Calculated properties

Within r²SCAN+rVV10 with HSE06 band edges, Ir(001) on Sr-ended SrHfO3(101) (orthorhombic perovskite structure) is found to have an Ec − EF at the interface of 2.61 eV.
Within r²SCAN with HSE06 band edges, a Zn3Ni gate on a-ZrO2 (remark: a learned potential made the glass; doubtful) is found to have an EF − Ev at the interface of 4.023 eV.
Within r²SCAN with HSE06 band edges, TaNi2 on AlN(0001) (remark: this method failed its lab check) is found to have an Ec − EF at the interface of 2.79 eV and an EF − Ev at the interface of 2.82 eV.
monolayer PtTe2 stacked on monolayer WSe2 was studied in r²SCAN+rVV10 with HSE06 band edges, where its conduction band offset of PtTe2 with respect to WSe2 equals -0.423 eV.
an AlGaAs2(100) [zincblende (110)]/CdSiAs2(110) stack was studied in r²SCAN+rVV10 (remark: not checked against measurements), where its valence band offset of AlGaAs2 with respect to CdSiAs2 equals -0.05 eV and its conduction band offset of AlGaAs2 with respect to CdSiAs2 equals 0.20 eV.
Within r2SCAN, a-Si0.8Mg0.2O1.8 on a SiGe substrate (remark: a learned potential made the glass; this method failed its lab check) is found to have a mass density of the insulator of 2.245 g/cc and a relative permittivity of the insulating film at optical frequencies of 2.160.
La5Si3 on Si(001), with segregated Pt was studied in r2SCAN, where its interfacial energy equals -0.34 J m-2.
Zr2Si on Si(001), with Ge segregation was studied in r2SCAN, where its interfacial energy equals 0.64 J m-2.